Simulation summary

With LAK on r2SCAN geometries, we obtain for an O atom (neighbours Zn at 1.85 Å (which has 3 O), In at 2.03 Å (4 O), In at 2.22 Å (6 O); 3.19 Å from the defect) at an O vacancy (charge +2; the missing O was bonded to 2 In and 1 Zn; nearest metals Zn at 2.0 Å, In at 2.0 Å, In at 2.6 Å, Ga at 3.1 Å and Ga at 3.2 Å) in amorphous InGaZnO4 (cooled at 270 K/ps) (remark: such values missed their lab check; a learned potential made the glass) a ¹⁷O quadrupole coupling C_Q (eQV_zz/h) of 5.41 MHz and an electric field gradient asymmetry parameter of 0.46.